Simulation summary

At the r²SCAN level, a Ga atom (bonded to 4 O at 1.83 to 1.88 Å) (the 5th highest in coupling of 5 such) in amorphous indium gallium zinc oxide with an atomic ratio of In:Ga:Zn = 2:3:1 (defect-free, melt-quenched sample 3) (remark: such values missed their lab check; a learned potential made the glass) shows a quadrupole coupling C_Q of ⁷¹Ga of -11.2 MHz and a field-gradient asymmetry η of 0.88. According to r²SCAN, a Ga atom (bonded to 4 O; to 5 O without the defect; 2.14 Å from the defect) at an O vacancy (charge +2; the missing O was bonded to 3 Ga; nearest metals Ga at 2.1 Å, Ga at 2.1 Å, Ga at 2.2 Å, Ga at 3.1 Å and Ga at 3.1 Å) in non-crystalline Ga₂O₃ (remark: such values missed their lab check; a learned potential made the glass) has a quadrupole coupling C_Q of ⁷¹Ga of 18.0 MHz and a field-gradient asymmetry η of 0.57. At the HSE06 on r²SCAN geometries level, a Ga atom (bonded to 4 O; to 5 O without the defect; 2.20 Å from the defect) at an O vacancy (charge +2; the missing O was bonded to 4 Ga; nearest metals Ga at 2.2 Å, Ga at 2.3 Å, Ga at 3.1 Å, Ga at 3.1 Å and Ga at 3.1 Å) in indium gallium oxide (amorphous, 1 In per 5 Ga) (remark: such values missed their lab check; a learned potential made the glass; includes a lasting rearrangement of the glass) shows a quadrupole coupling C_Q of ⁷¹Ga of 10.5 MHz. According to r²SCAN, a Ga atom (neighbours O at 1.83, 1.83, 1.83 and 1.93 Å; nearest metal Ga at 2.90 Å; 2.41 Å from the defect) at interstitial H (charge +1; as a hydroxyl; nearest metals Ga at 2.4 Å, Zn at 2.5 Å, Ga at 2.7 Å, Zn at 2.8 Å and In at 2.9 Å) in amorphous indium gallium zinc oxide with an atomic ratio of In:Ga:Zn = 1:1:2 (remark: such values missed their lab check; a learned potential made the glass) has a quadrupole coupling C_Q of ⁷¹Ga of 18.1 MHz and a field-gradient asymmetry η of 0.34. At the HSE06 on r²SCAN geometries level, a Ga atom (bonded to 4 O; to 5 O without the defect; 2.27 Å from the defect) at an O vacancy (charge +2; the missing O was bonded to 1 Ga and 3 Zn; nearest metals Zn at 2.2 Å, Ga at 2.3 Å, Zn at 2.5 Å, Zn at 2.6 Å and Ga at 3.1 Å) in amorphous indium gallium zinc oxide with an atomic ratio of In:Ga:Zn = 1:3:6 (remark: such values missed their lab check; a learned potential made the glass; includes a lasting rearrangement of the glass) shows a quadrupole coupling C_Q of ⁷¹Ga of 17.8 MHz. At the r²SCAN level, a Ga atom (bonded to 4 O at 1.83 to 1.86 Å) in gallium zinc oxide (amorphous, 2 Ga per 1 Zn) (defect-free, melt-quenched sample 5) (remark: such values missed their lab check; a learned potential made the glass) shows a quadrupole coupling C_Q of ⁷¹Ga of -7.6 MHz and a field-gradient asymmetry η of 0.50. According to HSE06 on r²SCAN geometries, a Ga atom (bonded to 4 O; 3.72 Å from the defect) at an O vacancy holding two H (charge +2; as one H on metal and a hydroxyl; the missing O was bonded to 1 In, 1 Ga and 1 Zn; nearest metals Zn at 1.9 Å, Ga at 2.1 Å, In at 2.9 Å, Ga at 3.3 Å and Ga at 3.3 Å) in amorphous indium gallium zinc oxide with an atomic ratio of In:Ga:Zn = 1:2:1 (remark: such values missed their lab check; a learned potential made the glass) has a quadrupole coupling C_Q of ⁷¹Ga of -13.3 MHz. According to r²SCAN, a Ga atom (bonded to 5 O at 1.84 to 2.19 Å) in amorphous In-Ga oxide (In:Ga = 1:2) (defect-free, quenched sample 7) (remark: such values missed their lab check; a learned potential made the glass) has a quadrupole coupling C_Q of ⁷¹Ga of 36.1 MHz and a field-gradient asymmetry η of 0.18. According to LAK on r²SCAN geometries, a Ga atom (bonded to 4 O; to 5 O without the defect; 2.12 Å from the defect) at an O vacancy with one H 3.9 Å away (charge +1; as H on metal; the missing O was bonded to 3 Ga; the metals nearest to the vacant site are Ga at 1.8 Å, Ga at 2.1 Å, Ga at 2.4 Å, Ga at 2.9 Å and Ga at 3.2 Å) in gallium zinc oxide (amorphous, 5 Ga per 1 Zn) (remark: such values missed their lab check; a learned potential made the glass) has a quadrupole coupling C_Q of ⁷¹Ga of 29.3 MHz. According to r²SCAN, a Ga atom (with a share of the trapped electrons; neighbours O at 1.89, 1.91 and 1.91 Å; nearest metal In at 2.68 Å; 1.81 Å from the defect) at an O vacancy holding one H (charge -1; as H on metal; the missing O was bonded to 1 In, 2 Ga and 1 Zn; nearest metals Ga at 1.8 Å, In at 1.9 Å, Ga at 2.3 Å, Zn at 2.3 Å and Ga at 3.5 Å) in amorphous indium gallium zinc oxide with an atomic ratio of In:Ga:Zn = 3:2:1 (remark: such values missed their lab check; a learned potential made the glass; metals trap two of the electrons, and in HSE06 such forms are almost never as stable as charge +1) has a quadrupole coupling C_Q of ⁷¹Ga of -17.2 MHz and a field-gradient asymmetry η of 0.45. According to HSE06 on r²SCAN geometries, a Ga atom (neighbours O at 1.81, 1.89 and 1.91 Å; H at 1.61 Å; nearest metal In at 2.97 Å; 1.61 Å from the defect) at an O vacancy holding one H (charge -1; as H on metal; the missing O was bonded to 3 In and 1 Ga; nearest metals Ga at 1.9 Å, In at 2.4 Å, In at 2.6 Å, In at 2.7 Å and In at 3.1 Å) in indium gallium oxide (amorphous, 1 In per 1 Ga) (remark: such values missed their lab check; a learned potential made the glass; it may ionize in a larger cell; metals trap two of the electrons, and in HSE06 such forms are almost never as stable as charge +1; includes a lasting rearrangement of the glass) has a quadrupole coupling C_Q of ⁷¹Ga of 31.6 MHz and a field-gradient asymmetry η of 0.74. At the LAK on r²SCAN geometries level, a Ga atom (bonded to 5 O; 3.54 Å from the defect) at an O vacancy holding one H (charge -1; as H on metal; the missing O was bonded to 1 In, 1 Ga and 1 Zn; nearest metals Ga at 1.8 Å, Zn at 2.5 Å, In at 2.6 Å, Zn at 3.0 Å and In at 3.5 Å) in amorphous In-Ga-Zn oxide (In:Ga:Zn = 4:2:3) (remark: such values missed their lab check; a learned potential made the glass; it may ionize in a larger cell; metals trap two of the electrons, and in HSE06 such forms are almost never as stable as charge +1) shows a quadrupole coupling C_Q of ⁷¹Ga of 21.8 MHz. According to r²SCAN, a Ga atom (bonded to 4 O; 3.71 Å from the defect) at an O vacancy (charge 0; the missing O was bonded to 2 Ga and 1 Zn; nearest metals Ga at 1.5 Å, Ga at 1.6 Å, Zn at 1.9 Å, Ga at 3.5 Å and Zn at 3.5 Å) in amorphous indium gallium zinc oxide with an atomic ratio of In:Ga:Zn = 1:3:2 (remark: such values missed their lab check; a learned potential made the glass) has a quadrupole coupling C_Q of ⁷¹Ga of -18.9 MHz and a field-gradient asymmetry η of 0.21. At the HSE06 on r²SCAN geometries level, a Ga atom (bonded to 4 O; 3.78 Å from the defect) at an O vacancy (charge 0; the missing O was bonded to 2 Ga and 1 Zn; nearest metals Zn at 1.3 Å, Ga at 1.5 Å, Ga at 2.9 Å, Ga at 3.2 Å and Ga at 3.3 Å) in amorphous In-Ga-Zn oxide (In:Ga:Zn = 1:4:1) (remark: such values missed their lab check; a learned potential made the glass) shows a quadrupole coupling C_Q of ⁷¹Ga of 21.6 MHz. At the r²SCAN level, a Ga atom (bonded to 4 O at 1.82 to 1.87 Å) in gallium zinc oxide (amorphous, 1 Ga per 1 Zn) (defect-free, melt-quenched sample 8) (remark: such values missed their lab check; a learned potential made the glass) shows a quadrupole coupling C_Q of ⁷¹Ga of 10.1 MHz and a field-gradient asymmetry η of 0.72. According to HSE06 on r²SCAN geometries, a Ga atom (bonded to 4 O at 1.78 to 1.93 Å) in amorphous In-Ga oxide (In:Ga = 3:1) (defect-free, quenched sample 6) (remark: such values missed their lab check; a learned potential made the glass; the sign means little, as η is near 1) has a quadrupole coupling C_Q of ⁷¹Ga of 21.5 MHz. At the LAK on r²SCAN geometries level, a Ga atom (bonded to 4 O; 2.46 Å from the defect) at interstitial H (charge +1; as a hydroxyl; nearest metals Zn at 2.3 Å, Zn at 2.4 Å, Ga at 2.5 Å, Zn at 2.5 Å and Zn at 2.5 Å) in amorphous Ga-Zn oxide (Ga:Zn = 1:2) (remark: such values missed their lab check; a learned potential made the glass) shows a quadrupole coupling C_Q of ⁷¹Ga of -12.4 MHz.